First-principles data

Q: What does PET-OMat-S (machine-learned potential) give for NaCrTe2 in P-3m1?
A: The elastic constant C44 is 18.66 GPa, the Poisson's ratio (Hill average) is 0.258, the longitudinal speed of sound in a polycrystal is 3.539 km/s, the transverse speed of sound in a polycrystal is 2.020 km/s and the elastic Debye temperature is 224.2 K.

Q: What does rigid-ion Morse (force field) give for ZnSiO<sub>3</sub> in R-3c?
A: The elastic constant C44 is 96.07 GPa, the Poisson's ratio (Hill average) is 0.321, the longitudinal speed of sound in a polycrystal is 8.502 km/s, the transverse speed of sound in a polycrystal is 4.365 km/s and the elastic Debye temperature is 706.2 K.

Q: What does PET-OMat-S (machine-learned potential) give for MnFe8Co3Ni4 in P4mm?
A: The elastic constant C44 is 105.6 GPa, the Poisson's ratio (Hill average) is 0.282, the longitudinal speed of sound in a polycrystal is 5.136 km/s, the transverse speed of sound in a polycrystal is 2.829 km/s and the elastic Debye temperature is 420.0 K.

Q: What does Stillinger-Weber (force field) give for Hg<sub>3</sub>Cd<sub>4</sub>S<sub>6</sub>Se in R3m?
A: The elastic constant C44 is 28.63 GPa, the Poisson's ratio (Hill average) is 0.283, the longitudinal speed of sound in a polycrystal is 4.120 km/s, the transverse speed of sound in a polycrystal is 2.268 km/s and the elastic Debye temperature is 256.2 K.